Calculated properties

lanthanum rhodium palladium silicide La2Rh2PdSi3 in Amm2, #38
functional: r2SCAN
density of states within about 0.2 eV of the Fermi level: 0.431 states/eV per atom

cadmium ferrite in Imma, #74
functional: LDA
remark: doubtful: it includes the strain energy of another functional's geometry
formation energy: -1.28 eV/atom
measured: CdFe2O4 (Fd-3m): formation enthalpy = -1069.8 kJ/mol

Ge3 Se3 Sn1 Te1 in Amm2, #38, (100) plane strained biaxially by +2%, remaining dimensions unchanged
functional: mBJ
median energy of the optical transitions: 2.096 eV

phosphorus in I4/mmm, #139
functional: LDA
remark: doubtful
mean Fermi velocity: 13.22 10⁵ m/s

strontium ruthenium sulfide SrRuS3 in Pnma, #62
functional: HSE06
remark: doubtful
formation energy: -0.92 eV/atom

MgNiC2O6 in R-3
functional: PBEsol
formation energy: -1.66 eV/atom

HgZnSn2Sb4 in Fmm2
functional: r2SCAN
energy relative to the I-4 order: 5.128 meV/atom

Al4 S1 Se1 Te2 in R3m, #160
functional: LDA
mean electron effective mass: 0.39 m_e

scandium indium aluminum nitride Sc2In2AlN5 in R-3m, #166, R-3m chemical order, 0% hetero-pairs
functional: r2SCAN
lattice constant a: 3.183 Å
lattice constant c: 38.67 Å
density: 6.117 g/cm³
mean distance to the nearest neighbour: 2.227 Å

Cd2 S3 Se1 Sn2 in Pmm2, #25
functional: TASK
hole mass (harmonic mean over directions): 0.822 m_e

silver gold oxide Ag3Au3O4 in R-3m, #166, +3.6% [0001] uniaxial strain, lateral dimensions fixed
functional: TASK
density of states within about 0.2 eV of the Fermi level: 0.711 states/eV per atom

InGa3Al4N8 in P3m1, at 3 GPa
functional: TASK
theoretical band gap: 2.43 eV

barium yttrium molybdenum oxide Ba3Y2MoO9 in P-3m1, #164
functional: r2SCAN-L
remark: doubtful: it includes the strain energy of another functional's geometry
formation energy: -3.13 eV/atom

Hf2CBi in P63/mmc
functional: PBEsol
volume: 17.7 Å³/atom

C3 Ge4 Si1 in I-42m, #121, biaxial ε_∥ = +3%, (100) plane
functional: HSE06
theoretical band gap: 0.92 eV

As1 Ga2 In2 Sb3 in R3m, #160
functional: HSE06
remark: doubtful: it includes the strain energy of another functional's geometry
formation energy: -0.21 eV/atom

dicalcium aluminate in Immm, #71
functional: evGW0@r2SCAN
theoretical smallest direct gap: 4.913 eV

Mg2LaBiO6 in R3, R3 order with 50% unlike pairs
functional: MACE-MPA-0 (machine-learned potential)
formation energy: -2.36 eV/atom

cesium yttrium thallium telluride CsY2TlTe4 in P-6m2, #187, biaxial ε_∥ = +1.2%, (0001) plane
functional: PBEsol
volume: 35.7 Å³/atom

NbWIr6 intermetallic in P-6m2, #187
functional: r2SCAN
lattice constant a: 5.537 Å
lattice constant c: 4.427 Å
density: 20.21 g/cm³
mean distance to the nearest neighbour: 2.725 Å

sodium hexafluoroiridate(IV) in P-31m, #162, P = 10 GPa
functional: LDA
remark: doubtful: it relaxed to a cell whose proportions differ from the given one's by over 8%
net magnetic moment: 0.10 μB/atom

Cl1 Co1 H1 O1 in P6_3mc, #186, ↑↑ spin arrangement
functional: AM05
largest spin moment on one atom: 2.477 μB

F2 O6 P2 Pb1 in P-3, #147
functional: optPBE-vdW
theoretical band gap: 2.72 eV

zinc copper oxide Zn7CuO8 in P4/mmm, #123, biaxial ε_∥ = -2%, (110) plane
functional: SevenNet-l3i5 (machine-learned potential)
energy relative to the unstrained cell: 6.465 meV/atom
mean in-plane stress, positive in tension: -5.140 GPa

Zr4Ni5Au3Sn4 intermetallic in P-43m, #215
functional: HSE06
remark: doubtful
density of states within about 0.4 eV of the Fermi level: 0.257 states/eV per atom

NbCr3C4 in Pm-3m, -3% biaxial strain in the (001) plane, other dimensions held
functional: SCAN+rVV10
remark: doubtful
energy relative to the unstrained cell: 37.98 meV/atom
mean in-plane stress, positive in tension: -23.51 GPa

AgYPo2 in R-3m
functional: PBEsol
remark: without LO-TO splitting
highest zone-center phonon frequency: 146 cm-1

Bi1 Ca2 Mg1 Sb1 in Cmc2_1, #36
functional: PBEsol
remark: without LO-TO splitting
highest zone-center phonon frequency: 257 cm-1

Al3 Ga1 P4 S12 Se4 in P1, #1, biaxial ε_∥ = -0.5%, (001) plane
functional: r2SCAN
longest distance from Al to its first shell of neighbours: 2.396 Å
strain normal to the (001) plane: 0.402 %

ferrous oxide in I4/mmm, #139
functional: PBEsol
remark: not the ground state
transverse speed of sound in a polycrystal: 2.497 km/s
elastic Debye temperature: 394.8 K
measured: FeO (cubic, Fm-3m): Debye temperature = 494 K (298 K, from elastic constants, Fe1-xO, velocity of sound); FeO (rock salt, Fm-3m): transverse speed of sound = 3.06 km/s (polycrystal)

C1 Hf10 Si6 in P-31m, #162
functional: PBEsol
volume: 17.0 Å³/atom

TaAu6Ni2 intermetallic in C2/m, #12
functional: r2SCAN
density: 17.03 g/cm³
mean distance to the nearest neighbour: 2.710 Å
lattice constant a: 9.241 Å
lattice constant b: 3.830 Å
lattice constant c: 8.553 Å
β of the conventional cell: 107.6 °